First-principles data

compound & method & Ta-O distance to the leaving ligand in the reactant [Å] & total Wiberg-Mayer bond order to the leaving ligand & relaxed force constant of the bond that breaks [N/m] & Bader charge on the leaving ligand in the reactant [e] & electronic dissociation energy to unrelaxed fragments [kJ/mol] \\
\hline
gas-phase reaction TaF4(OtBu) → TaF4 + OtBu & PBE0-D3(BJ) & 1.819 & 1.18 & 495 & -0.47 & 528 \\